DFT results

HfTaSi (space group Ima2) was studied in SOGGA, where its N(E) within ~0.2 eV of E$_F$ equals 0.529 states/eV per atom and its relative total energy (P4/nmm phase taken as zero) equals -10.28 meV/atom.
Within optB86b-vdW, YAgAu$_2$ (space group P4/mmm, No. 123) (on the lattice of YRhAu2) is found to have a N(E) within ~0.2 eV of E$_F$ of 0.621 states/eV per atom and an average Fermi velocity of 5.439 10⁵ m/s.